With HSE06 on r²SCAN+rVV10 geometries, we obtain for Pca2₁ HfO2 with 6.25% Nb on cation sites and 3.12% N on anion sites (σ = 0, Hf30Nb2O62N2 SQS (one configuration), lowest path found for P reversal of 32 f.u., no constraint on the path) a calculated E_g (at the transition state) of 4.52 eV.